First-principles data

In/Pt(111) (single adatom) by PBEsol (remark: the same calculation in r2SCAN+rVV10 missed its lab check on barriers) → lowest hopping diffusion barrier 0.103 eV